At the harmonic transition-state theory on r²SCAN+rVV10//rev-vdW-DF2 level, the reaction SiCH3* + H* → CH4* + Si* on Si-terminated Mo3Si(110) (remark: the same calculation in rev-vdW-DF2 missed its lab check on barriers) shows a log10 of the forward rate constant in s⁻¹ (200 °C, per site at unit coverages) of -7.1, a log10 of the forward rate constant in s⁻¹ (300 °C, per site at unit coverages) of -3.5, a log10 of the forward rate constant in s⁻¹ (400 °C, per site at unit coverages) of -1.1 and a log10 of the backward rate constant in s⁻¹ (300 °C, per site at unit coverages) of -5.8.
At the harmonic transition-state theory on rev-vdW-DF2 level, the reaction HF* → F* + H* on Si/Ti-terminated C54-TiSi2(131) (axes a < b < c) (remark: this method missed its lab check on barriers) shows a log10 of the forward rate constant in s⁻¹ (200 °C) of 13.0, a log10 of the forward rate constant in s⁻¹ (300 °C) of 13.0, a log10 of the forward rate constant in s⁻¹ (400 °C) of 13.0, a log10 of the backward rate constant in s⁻¹ (300 °C, per site at unit coverages) of 0.4 and a log10 of the reaction probability per collision from the gas (300 °C) of 0.0.
According to harmonic transition-state theory on RPBE//rev-vdW-DF2, the reaction AlH2(N(CH3)2)* → AlH2* + N(CH3)2* on W(110) has a log10 of the forward rate constant in s⁻¹ (200 °C) of 9.2, a log10 of the forward rate constant in s⁻¹ (300 °C) of 10.0, a log10 of the forward rate constant in s⁻¹ (400 °C) of 10.5, a log10 of the backward rate constant in s⁻¹ (300 °C, per site at unit coverages) of 8.2 and a log10 of the reaction probability per collision from the gas (300 °C) of 0.0.
At the harmonic transition-state theory on optB88-vdW//rev-vdW-DF2 level, the conversion of MoCl4* and H* into MoCl3* and HCl* over the silicon-terminated (10-11) facet of hexagonal MoSi2 (remark: the same calculation in rev-vdW-DF2 missed its lab check on barriers; the surface itself rearranges; the saddle is only one stage's, and another may be higher; DFT didn't follow the whole path) shows a log10 of the forward rate constant in s⁻¹ (200 °C, per site at unit coverages) of 0.5, a log10 of the forward rate constant in s⁻¹ (300 °C, per site at unit coverages) of 2.7, a log10 of the forward rate constant in s⁻¹ (400 °C, per site at unit coverages) of 4.2 and a log10 of the backward rate constant in s⁻¹ (300 °C, per site at unit coverages) of 4.9.
According to harmonic transition-state theory on RPBE//rev-vdW-DF2, the bond-breaking step that turns adsorbed CH3CH2CH into adsorbed CH3CH2C plus hydrogen adatom on Ni/Si-terminated NiSi(111) has a log10 of the forward rate constant in s⁻¹ (200 °C) of 2.8, a log10 of the forward rate constant in s⁻¹ (300 °C) of 4.7, a log10 of the forward rate constant in s⁻¹ (400 °C) of 6.0 and a log10 of the backward rate constant in s⁻¹ (300 °C, per site at unit coverages) of 4.4.
According to harmonic transition-state theory on RPBE//rev-vdW-DF2, IrO(Me-amd)* → IrO* + Me-amd* over Ir(111) (Me-amd: N,N'-dimethylacetamidinate) has a log10 of the forward rate constant in s⁻¹ (200 °C) of 11.4, a log10 of the forward rate constant in s⁻¹ (300 °C) of 11.7, a log10 of the forward rate constant in s⁻¹ (400 °C) of 11.8 and a log10 of the backward rate constant in s⁻¹ (300 °C, per site at unit coverages) of 5.3.
At the harmonic transition-state theory on RPBE//rev-vdW-DF2 level, CH3CH(a) → CH2CH(a) + H(a) on the Cu(111) facet shows a log10 of the forward rate constant in s⁻¹ (200 °C) of 3.2, a log10 of the forward rate constant in s⁻¹ (300 °C) of 4.9, a log10 of the forward rate constant in s⁻¹ (400 °C) of 6.0 and a log10 of the backward rate constant in s⁻¹ (300 °C, per site at unit coverages) of 6.7.
At the harmonic transition-state theory on rev-vdW-DF2 level, OCHCHCO(a) → OCCHCO(a) + H(a) on the Co(0001) facet (remark: this method missed its lab check on barriers) shows a log10 of the forward rate constant in s⁻¹ (200 °C) of 11.8, a log10 of the forward rate constant in s⁻¹ (300 °C) of 12.0, a log10 of the forward rate constant in s⁻¹ (400 °C) of 12.2, a log10 of the backward rate constant in s⁻¹ (300 °C, per site at unit coverages) of 8.5 and a log10 of the reaction probability per collision from the gas (300 °C) of 0.0.